We ran DD-RSH-CAM on LuLa<sub>3</sub>O<sub>6</sub> [P3m1, #156] and found that its calculated smallest direct gap is 6.735 eV.
We ran DFT (PBEsol) on Zn<sub>3</sub>Fe<sub>3</sub>Ru<sub>2</sub>OsTa<sub>3</sub> [Imm2, #44] and found that its density of states within about 0.4 eV of the Fermi energy is 0.881 states/eV per atom, its electron spin polarization in an energy window around E<sub>F</sub> is -42.90 %, its highest phonon frequency at q = 0 for the cell used in the calculation is 250.8 1/cm, its maximum site-projected spin moment is 0.792 μB and its E<sub>mix</sub> (ref. TaRuFeZn and TaOsFeZn, both F-43m) is -0.832 meV/atom.